First-principles data

DFT-PBEsol gives the (11-20) surface of Fe2Co3Ni2 (R3m) (4.9 Å film) a DOS near E$_F$ (about ±0.2 eV) of 1.194 states/eV per atom, a spin polarization near the Fermi level of -65.67 % and a maximum local spin moment of 2.955 μB. DFT-PBEsol predicts that a (110) film of FePd$_2$Zn (~8 Å thick, outermost Zn replaced by In) (remark: doubtful) has a DOS near E$_F$ (about ±0.2 eV) of 0.615 states/eV per atom and a spin polarization near the Fermi level of -54.69 %.